Simulation summary

Calculations on an ordered monolayer of the alcohol C18H38O (R-OH → RO* + ½ H2, R = octadecyl) on bare Pt(111) with rev-vdW-DF2 (remark: not checked against measurements; a small difference, which magnifies errors) yield a differential reaction energy per molecule from 3.75 to 4.28 molecules/nm² (negative = favorable) of -0.4 eV and a differential reaction energy per molecule from 4.28 to 5.00 molecules/nm² (negative = favorable) of -0.8 eV.
Calculations on an ordered monolayer of the alcohol C18H38O (R-OH → RO* + ½ H2, R = octadecyl) on clean Rh(111) single-crystal surface with optB88-vdW on rev-vdW-DF2 geometries (remark: not checked against measurements; a small difference, which magnifies errors) yield a differential reaction energy per molecule from 4.02 to 4.60 molecules/nm² (negative = favorable) of -2.0 eV and a differential reaction energy per molecule from 4.60 to 5.36 molecules/nm² (negative = favorable) of -1.3 eV.